First-principles data

(010) Ag2GeS3 surface (Cc), film thickness 6.0 Å by r²SCAN -> surface energy 0.39 J/m²
Mo5Ti3 (C2/m) by r²SCAN -> formation energy -0.10 eV per atom
LuO3Y (R3c), neutral Lu vacancy (V_{Lu}), 30-atom supercell by HSE06 -> mean outward shift of the defect site's first shell of neighbours 0.285 Å, largest shift of a host atom 0.418 Å
C4HfMoZr2 (P-1) by optB88-vdW -> density of states within about 0.4 eV of the Fermi level 0.338 states/eV per atom
ScTiSnN (P63mc), neutral N vacancy, 32-atom cell by GGA-PBEsol -> density of states within about 0.4 eV of the Fermi level 0.546 states/eV per atom
In7MgSr2 (P-4m2), Zn-for-In substitution (Zn_{In}) (site 2 of 5), on 1 of 28 sublattice sites by PET-OMat-S (machine-learned potential) -> substitution energy 0.05 eV
(11-20) CaCuSb surface (P6_3/mmc), film thickness 8.8 Å by MACE-MPA-0 (machine-learned potential) -> surface energy 0.84 J/m²
GaInN3Sc (P-3m1), C-for-N substitution (C_{N}) (next to 3 Ga and 3 In), on 1 of 24 sublattice sites by r²SCAN -> lattice constant a 3.173 Å, lattice constant c 15.39 Å, mean distance from the doped site to its 6 nearest neighbours 2.253 Å, change in volume per atom 0.522 %